Simulation summary

crystal; system; method; remark; result
pristine (111) face of Cu2O; ordered monolayer of the phosphonic acid C11H26NO3P (R-PO(OH)2 → RPO3H* + H*, R = 11-aminoundecyl, H* on a surface anion); optB88-vdW on rev-vdW-DF2 geometries; "this kind of calculation missed its lab check; a non-stoichiometric surface may be more stable; at one density or more, not every molecule is bonded to the surface; at one density or more, protons moved, so the layer isn't quite the equation's product; at one density or more, includes a rearrangement of the surface"; energetically most favourable coverage on a per-molecule basis, of 3.23 and 4.84 3.23 molecules/nm²
clean gold (111) surface; ordered monolayer of the phosphonic acid C4H11O3P (R-PO(OH)2 → RPO3H* + ½ H2, R = butyl); BEEF-vdW on rev-vdW-DF2 geometries; "this kind of calculation missed its lab check; without the herringbone reconstruction"; grafting density giving the lowest per-molecule energy (of 3.43, 3.92 and 4.58) 3.43 molecules/nm²
clean tantalum (110) surface; ordered monolayer of the carboxylic acid C13H26O2 (R-COOH → RCOO* + ½ H2, R = dodecyl); optB88-vdW on rev-vdW-DF2 geometries; "this kind of calculation missed its lab check; at one density or more, a carboxylate has bent over, and binds through its carbon too"; grafting density giving the lowest per-molecule energy (of 3.72, 4.35 and 5.21) 3.72 molecules/nm²
clean tungsten (110) surface; ordered monolayer of the thiol C11H22S (R-SH → RS* + ½ H2, R = undec-10-enyl); optB88-vdW on rev-vdW-DF2 geometries; this kind of calculation missed its lab check; grafting density giving the lowest per-molecule energy (of 3.54, 4.04 and 4.72) 3.54 molecules/nm²
clean anatase TiO2(101) surface; ordered monolayer of the phosphonic acid C12H11O3P (R-PO(OH)2 → RPO3H* + H*, R = biphenyl-4-yl, H* on a surface anion); r²SCAN+rVV10 on rev-vdW-DF2 geometries; "this kind of calculation missed its lab check; at one density or more, not every molecule is bonded to the surface; at one density or more, protons moved, so the layer isn't quite the equation's product"; grafting density giving the lowest per-molecule energy (of 2.58, 3.45 and 5.17) 3.45 molecules/nm²
clean α-Al2O3(0001) surface; ordered monolayer of the sulfonic acid C6H6O3S (R-SO3H → RSO3* + H*, R = phenyl, H* on a surface anion); r²SCAN+rVV10 on rev-vdW-DF2 geometries; "this kind of calculation missed its lab check; at one density or more, includes a rearrangement of the surface"; grafting density giving the lowest per-molecule energy (of 2.56, 3.41 and 5.11) 2.56 molecules/nm²
clean monoclinic WO3(001); ordered monolayer of the thiol C8H18S (R-SH → RS* + H*, R = octyl, H* on a surface anion); BEEF-vdW on rev-vdW-DF2 geometries; "this kind of calculation missed its lab check; at one density or more, protons moved, so the layer isn't quite the equation's product"; energetically most favourable coverage on a per-molecule basis, of 1.84 and 3.69 3.69 molecules/nm²
bare monoclinic HfO2(-111); ordered monolayer of the phosphonic acid C2H7O3P (R-PO(OH)2 → RPO3H* + H*, R = ethyl, H* on a surface anion); optB88-vdW on rev-vdW-DF2 geometries; "this kind of calculation missed its lab check; at one density or more, a proton has passed between the heads, so the equation gives their average form; at one density or more, protons moved, so the layer isn't quite the equation's product"; energetically most favourable coverage on a per-molecule basis, of 2.29 and 4.58 2.29 molecules/nm²
clean copper (111) surface; ordered monolayer of the amine C18H39N (R-NH2 → RNH2*, R = octadecyl); r²SCAN+rVV10 on rev-vdW-DF2 geometries; this kind of calculation missed its lab check; grafting density giving the lowest per-molecule energy (of 3.64, 4.55 and 5.21) 3.64 molecules/nm²
bare wurtzite ZnO(10-10); ordered monolayer of the phosphonic acid C12H27O3P (R-PO(OH)2 → RPO3H* + H*, R = dodecyl, H* on a surface anion); optB88-vdW on rev-vdW-DF2 geometries; "this kind of calculation missed its lab check; at one density or more, a proton has passed between the heads, so the equation gives their average form; at one density or more, protons moved, so the layer isn't quite the equation's product"; grafting density giving the lowest per-molecule energy (of 2.39, 2.98 and 3.98) 2.39 molecules/nm²
pristine (100) face of TiN; ordered monolayer of the carboxylic acid C11H5F17O2 (R-COOH → RCOO* + ½ H2, R = 1H,1H,2H,2H-perfluorodecyl); optB88-vdW on rev-vdW-DF2 geometries; this kind of calculation missed its lab check; grafting density giving the lowest per-molecule energy (of 2.8, 3.2 and 3.74) 3.74 molecules/nm²
clean molybdenum (110) surface; ordered monolayer of the thiol C12H23F3S (R-SH → RS* + ½ H2, R = 12,12,12-trifluorododecyl); r²SCAN+rVV10 on rev-vdW-DF2 geometries; this kind of calculation missed its lab check; grafting density giving the lowest per-molecule energy (of 3.58, 4.09 and 4.77) 3.58 molecules/nm²
hydroxylated α-quartz SiO2(0001) (9.7 geminal silanols/nm²); ordered monolayer of the aminosilane C22H49NSi (O-H* + R-SiMe2(NMe2) → O-SiMe2R* + HNMe2, R = octadecyl); BEEF-vdW on rev-vdW-DF2 geometries; this kind of calculation missed its lab check; grafting density giving the lowest per-molecule energy (of 1.95, 2.44 and 3.25) 1.95 molecules/nm²
clean ruthenium (0001) surface; ordered monolayer of the thiol C12H10S (R-SH → RS* + ½ H2, R = biphenyl-4-yl); r²SCAN+rVV10 on rev-vdW-DF2 geometries; this kind of calculation missed its lab check; grafting density giving the lowest per-molecule energy (of 3.17, 3.97 and 4.54) 3.97 molecules/nm²
clean cobalt (0001) surface; ordered monolayer of the carboxylic acid C12H24O2 (R-COOH → RCOO* + ½ H2, R = undecyl); optB88-vdW on rev-vdW-DF2 geometries; this kind of calculation missed its lab check; grafting density giving the lowest per-molecule energy (of 3.81, 4.76 and 5.44) 4.76 molecules/nm²
clean iridium (111) surface; ordered monolayer of the phosphonic acid C12H27O3P (R-PO(OH)2 → RPO3H* + ½ H2, R = dodecyl); optB88-vdW on rev-vdW-DF2 geometries; this kind of calculation missed its lab check; grafting density giving the lowest per-molecule energy (of 3.93, 4.49 and 5.24) 3.93 molecules/nm²
β-phase Si3N4(0001) (areal densities: OH 6.0 nm⁻², NH 6.0 nm⁻²); ordered monolayer of the silanetriol C12H12O3Si (O-H* + R-Si(OH)3 → O-Si(OH)2R* + H2O, R = biphenyl-4-yl); r²SCAN+rVV10 on rev-vdW-DF2 geometries; "this kind of calculation missed its lab check; the silanes aren't cross-linked"; energetically most favourable coverage on a per-molecule basis, of 2 and 4 2.00 molecules/nm²
clean monoclinic ZrO2(-111); ordered monolayer of the amine C4H11N (R-NH2 → RNH2*, R = butyl); BEEF-vdW on rev-vdW-DF2 geometries; this kind of calculation missed its lab check; energetically most favourable coverage on a per-molecule basis, of 2.25 and 4.51 2.25 molecules/nm²